Simulation summary

1. SiBrCl3(ads) on NbSi2(10-12) with Si termination: rev-vdW-DF2 chlorine–silicon bond length in the adsorbate 2.04 Å, silicon–bromine bond length in the adsorbate 2.21 Å